Crystal; Symmetry; System; Method; Remark; Calculated band gap [eV]; measured
YSi2NbO8; I-4; -; PBE0; -; 4.99; -
HfZr3WC5; R3m; -1.5% uniaxial strain along [11-20]; DFT (PBEsol); -; 0.00; -
GaMgInO4; R3m; at 7.5 GPa; DFT (PBEsol); -; 2.32; -
rhombohedral In2O3; -; -1% equibiaxial strain in (0001); PBE+D3(BJ); -; 0.97; unstrained In2O3 (corundum (α), R-3c): optical gap 3.7 eV
orthorhombic Co-Au-In-Bi compound CoAuInBi; Pmn21; applied [001]–[010] shear of +1.5%; r2SCAN meta-GGA; -; 0.00; -
CuCNSe; R3m; -; DFT (PBEsol); -; 1.82; -
hexagonal BaMnS3 (barium manganese sulfide); P63/mmc; FM state; PBEsol+SOC; -; 0.00; -
orthorhombic IrPtSi2 (iridium platinum silicide); Pmn21; -; SCAN; -; 0.00; -
orthorhombic WMoN2 (tungsten molybdenum nitride); Pmm2; -0.75% uniaxial strain parallel to [010]; DFT-LDA; -; 0.00; -
trigonal Sc3AlIn2N6 (scandium aluminum indium nitride); P31m; -; PBE0; -; 3.49; -
trigonal MoSTe; P3m1; +1% equibiaxial strain in (0001); HSE06 hybrid DFT; doubtful: the step to a band edge, which was taken from another method's bands, may not hold here; 0.00; -
orthorhombic tridymite (SiO2); C2221; +4.5% strain along [010], no Poisson relaxation; HSE06@PBE; -; 7.28; unstrained SiO2 (amorphous, fused silica): band gap 9.0 eV (298 K)
omeiite (OsAs2); Pnnm; +1.5% equibiaxial strain in (010), other strain components zero; HSE06@PBE; -; 1.18; unstrained OsAs2 (Pnnm): optical gap 0.9 eV (300 K, direct)
rhombohedral ZnTlAlO4 (zinc thallium aluminum oxide); R3m; -; PBE0; -; 2.95; -
cubic perovskite BaTiO3; -; +1.5% equibiaxial strain in (110), other strain components zero; HSE06 hybrid DFT; -; 2.91; unstrained BaTiO3 (Pm-3m): band gap 3.41 eV (thermal gap from high-temperature equilibrium conductivity (above 600 C), conductivity minimum vs PO2)
tetragonal BiOCl; P4/nmm; +2% uniaxial strain along [001], other dimensions held; DFT-LDA; -; 2.46; unstrained BiOCl (tetragonal, P4/nmm): band gap 3.2 eV
tetragonal ScAlO3 (scandium aluminum oxide); I4/mcm; under an applied pressure of 8 GPa; WC; -; 2.67; -
SnPtS4 (tin platinum sulfide); -; isolated sheet; HSE06@PBE; -; 2.10; -
HfZrNbN3; I4mm; +2% biaxial strain in the (001) plane; DFT (PBEsol); -; 0.00; -
MgZnO2; Pc; -; HSE06@PBE; -; 3.72; Mg0.5Zn0.5O (alloy): band gap 4.5 eV (film)
orthorhombic GaAlAsSb; Pmm2; -0.75% uniaxial strain parallel to [100]; DFT (PBEsol); doubtful: the gap is so narrow that the bands may be crossed or inverted; 0.10; -
orthorhombic Ta2F (tantalum fluoride); Fmmm; -; LAK; -; 0.00; -
rhombohedral ZnPtF6 (zinc platinum fluoride); R-3; -; GW (G0W0 from PBE); -; 5.12; -
tetragonal Zn3SiO5; P4/nmm; -; HSE06@PBE; -; 3.43; -
tetragonal Mg2CdZnO4 (magnesium cadmium zinc oxide); I4/mmm; -; PBE0@PBE; -; 2.66; -
3C-SiC; -; -; DFT (PBE); -; 1.37; band gap 2.3 eV (β, sphalerite, 298 K)
antifluorite Mg2C; -; -3.6% strain along [001], no Poisson relaxation; GW (G0W0 from PBE); -; 1.09; -
Ge3Sn; P63mc; -; DFT (PBE); -; 0.00; -
monoclinic Mo4Se5S3; Cm; -; HSE06@PBE; -; 1.33; -
rhombohedral KNbO3; R3m; -; DFT-LDA; -; 1.81; -
rhombohedral PdCo3GeSi3; R3; -1% equibiaxial strain in (0001); vdW-DF-C09; -; 0.00; -
tetragonal V-Pd compound VPd3; I4/mmm; same cell size and shape as MnPd3; WC; -; 0.00; -